DFT results

At the HSE06 on r2SCAN geometries level, an H atom (neighbours Ga at 1.63 Å (which has 3 O), Zn at 1.77 Å (3 O); nearest O at 2.70 and 2.71 Å) at an O vacancy holding one H (charge 0; as H on metal; the missing O was bonded to 2 Ga and 1 Zn; nearest metals Zn at 1.8 Å, Ga at 1.9 Å, Ga at 1.9 Å, Zn at 3.2 Å and In at 3.3 Å) in amorphous-phase InGaZnO₄ (remark: a learned potential made the glass; it may ionize in a larger cell; this form is never the stable one in HSE06) shows a net s spin on the atom (in its PAW sphere) of 0.023 electrons.
According to r2SCAN + T-matrix and Boltzmann transport, a Ru substitutional on B (Ru_B) in cubic BP (q = +1, defect density 1×10²⁰ cm⁻³, without phonon-carrier scattering) (remark: this method missed its lab check on dopants that give free carriers) has a lattice thermal conductivity at 200 K of 217 W/(m K), a lattice thermal conductivity at 400 K of 116 W/(m K) and a lattice thermal conductivity at 600 K of 84.7 W/(m K).
At the DFT-r2SCAN level, an ordered alloy with C substituting for 1 of 8 N atoms in AlN [P6₃mc] (wurtzite structure, neutral Al8N7C cell of symmetry Cm, in tension along [0001], other stresses relaxed) (remark: the cell distorts with no load, and only one orientation of that was followed) shows a transverse strain (along [11-20], at 1% tensile strain) of -0.1 %, a transverse strain (along [11-20], at 2.5% tensile strain) of -0.3 % and a transverse strain (along [11-20], at 3.1% tensile strain) of -0.4 %.
According to RPBE//rev-vdW-DF2, cyclo[C(C)CHCHC(CC)CHCH] adsorbed on Ru(0001) (remark: the same calculation in rev-vdW-DF2 missed its lab check) has a formation energy (against CH4(g) and H2(g)) of 12.27 eV.
According to scalar-relativistic MP2, the isolated neutral Ru–Sn diatomic system (lowest-energy electronic solution found, vs. two non-interacting atoms) (remark: not checked against measurements; far from CCSD(T), as second order isn't enough) has an interaction energy (1.6 Å apart) of 14.78 eV and an interaction energy (1.8 Å apart) of 3.223 eV.
At the ωB97M-V/C-PCM//B3LYP-D4 level, hydrolytic Si–N scission mediated by aqueous H₂SO₄ in a Si(OH)₃-N(SiH₃)₂ cluster representing silicon nitride (associative mechanism, 3 additional explicit waters, preformed etchant complex at 1 mol/L) (remark: this method missed its lab check; ωB97M-V's Si-N barriers are far below those from measured etch rates) shows a Gibbs energy barrier at 25 °C (largest rise from the reactants or any minimum reached first) of 47.1 kJ/mol and a log10 of the Eyring rate per bond in s⁻¹ (25 °C, 1 mol/L of preassociated etchant) of 4.5.
According to ωB97M-V/SMD//B3LYP-D4 with no outer waters, Hf(C₂H₄NO₂)(OH)₅²⁻ (aq) (pentagonal bipyramidal, singlet, ligand bound by 1 amine N and 1 carboxyl O; ligand, in any protonation state: glycinate) has a Wiberg bond order from Hf to the ligand's carboxyl O of 0.33, a Wiberg bond order from Hf to the ligand's amine N of 0.30, a lowest Wiberg bond order from Hf to hydroxide of 0.61 and a highest Wiberg bond order from Hf to hydroxide of 0.64.
At the DFT-PBEsol level, wurtzite-type Al₀.₇₅Sc₀.₂₅N with boron substituted on 8.33% of the cation sites (film orientation (0001), biaxial strain -1%, one Al₃₂Sc₁₂B₄N₄₈ SQS, switching path: uniform, via layered hexagonal) (remark: not checked against measurements) shows a switching barrier of 222.5 meV per formula unit and an energy of the reversed state relative to the start, with the dopants left in place of 6.2 meV per formula unit.
At the r2SCAN+rVV10 level, the tetragonal polymorph of ZrO₂ (P42/nmc) with 6.25% of its cation sites taken by Y and 6.25% by Ta (lattice-matched to the polar phase's (001) plane under 0% biaxial strain, own minimum-energy orientation, cation disorder from a single Zr₂₈Y₂Ta₂O₆₄ SQS) (remark: not checked against measurements) shows a mean optical permittivity of 5.04.
At the DLPNO-CCSD(T)/CBS//B3LYP-D4 plus ωB97M-V/SMD solvation level, rupture of the silicon–oxygen bond of the low-k organosilicate model compound Si(OSiH₃)₂(CH₃)-OSiH₃ by HF in an aqueous medium (3 additional explicit water molecules, 1 M etchant, associative mechanism) (remark: this method missed its lab check; the change with temperature is unreliable) shows a log10 of the Eyring rate per bond in s⁻¹ (80 °C, 1 mol/L of etchant) of -1.7.
According to DFT-r2SCAN, the (111) coherent twin boundary in cubic BN [F4̄3m] (rotational twin, 3% compressive strain normal to the plane, including the work against the corresponding constant stress) has an expansion normal to the fault of 0.021 Å and a step in an electron's potential energy across the fault (going towards the cation face) of 0.042 eV.
At the r2SCAN-D4//PBE0-D3(BJ) level, the gas-phase reaction Al(CH2CHCH2)I2 → AlI + CH2CHCH2I (remark: the same calculation in ωB97M-V missed its lab check on main-group barriers; the saddle lies below the separated products; a bond opens before this saddle, over an unknown barrier) shows an activation enthalpy at 298 K (one step) of 231.0 kJ/mol.